Simulation summary

compound  system  method  remark  result
InGaAs2  Ga recoil, CuAu-ordered zinc blende, PKA bonded to 4 As, 144-atom supercell, 0 K, recoil along [0.33 -1 -0.5], 25° from the nearest bond direction, impact parameter 1.0 Å to the As atom 2.3 Å ahead  r2SCAN molecular dynamics  not checked against measurements; the damage lies in a narrow window, as a stronger kick left none  displacement threshold energy Ed for creating a stable defect of any kind 11.4 eV; threshold displacement energy for Frenkel pair formation (not necessarily involving the struck atom) 23.7 eV
N on Si's site with added H near the interface of SiO2 on Si0.75Ge0.25(001) strained to Si  3.8 Å into the Si0.75Ge0.25 from interface 1  HISS  one site in one model; shallow levels aren't counted; the passivant doesn't stay bonded at the defect  charge state with the lowest formation energy at every Fermi level in the Si0.75Ge0.25 gap 0.00 e